Calculated properties

compound  symmetry  system  method  remark  result
LaCu4In  F-43m  +1% biaxial strain in the (001) plane  r2SCAN  -  E_strain 1.297 meV per atom; avg. in-plane stress (+ = tension) 1.228 GPa
monoclinic Bi4S5Te  C2/m  -  r2SCAN  -  lattice constant a 18.12 Å; length of lattice vector b 4.131 Å; c lattice constant 8.587 Å; volumetric mass density 5.908 g/cm³; mean distance to the closest neighbouring atom 2.688 Å; ∠(a, c) of the conventional cell 100.6 °
trigonal Hf4CN3  P-3m1  -  r2SCAN-L  -  calculated bandgap 0.00 eV
SbSO  I4/mmm  -2% uniaxial strain along [110]  r2SCAN  -  average volume per atom 17.3 Å³/atom
orthorhombic LiPr2Se3H  Immm  -  PBEsol  -  magnetization M 0.57 Bohr magnetons per atom
tetragonal Mg2CuSn  P4/mmm  in the Mg2AuSn lattice  r2SCAN  -  mean distance to the closest neighbouring atom 2.896 Å; ⟨d⟩ from the Cu site to its 8 NNs 2.779 Å
rhombohedral Hg4ZnS2Te3  R3m  in the Cd4ZnS2Te3 lattice  PBE0  -  calculated Eg (direct) 0.437 eV
trigonal Mg2CdP2  P3m1  -  r2SCAN  -  softest optical mode frequency at q = 0 (negative if unstable) 111.8 1/cm; average κL at 300 K 1.395 W m⁻¹ K⁻¹; κ_lat ⊥ c at 300 K 1.356 W m⁻¹ K⁻¹; direction-averaged lattice contribution to the thermal conductivity at 300 K with every element isotopically pure 1.400 W m⁻¹ K⁻¹
tetragonal MgB2S4  I4/m  -  PET-OMat-S+D3(BJ) (machine-learned potential)  -  ΔHf -0.74 eV/atom
monoclinic Li2LaYTe4  P2/m  -  r2SCAN  -  average volume per atom 30.6 Å³/atom
tetragonal Ga4AlN5  I-4  -  r2SCAN  -  low-frequency dielectric constant 9.5
tetragonal AgAl7  P4/mmm  -  LDA  doubtful  DOS within ~0.2 eV of EF 0.373 states/eV per atom
monoclinic IrSbP  P21/c  +3% biaxial strain in (001), no Poisson relaxation  PBEsol  -  calculated Eg (direct) 0.810 eV
MoV2S6  R-3  +2.4% uniaxial strain along [11-20]  SCAN+rVV10  -  calculated bandgap 0.00 eV
TaV2CN2  Cm  on the lattice of TaNb2CN2  PBEsol  -  intrinsic resistivity at 300 K 74.6 μΩ cm
monoclinic Rb2Ra2SO2  C2/m  -  vdW-DF2  -  max. Γ phonon freq. (computed cell) 310.3 1/cm
orthorhombic Fe2BiSbO8  Immm  -  HSE06  without LO-TO splitting  highest Γ-point phonon frequency 743 1/cm
HfTaGa  Ima2  -  PBEsol  -  polycrystalline longitudinal sound velocity 4.735 km s⁻¹; transverse elastic wave velocity in the polycrystal 2.766 km s⁻¹; Debye characteristic temperature from elastic data 350.8 K
MgRhZn  P-62m  -  HSE06  -  calculated bandgap 0.00 eV
tetragonal Zr4AuZn3  P4/mmm  -  PBEsol  -  ΔHf -0.34 eV/atom
YCuOTe  P4/nmm  -  HISS  -  softest optical mode frequency at q = 0 (negative if unstable) 56.58 1/cm
hexagonal YCuSn  P63mc  in the ZrCuSn lattice  r2SCAN  -  DOS within ~0.2 eV of EF 0.156 states/eV per atom
orthorhombic BeCd3Se2Te2  Pmm2  -  PBEsol  -  bulk modulus 51 GPa
cubic TiOs2Si  Fm-3m  -  r2SCAN  -  softest optical mode frequency at q = 0 (negative if unstable) 204.7 1/cm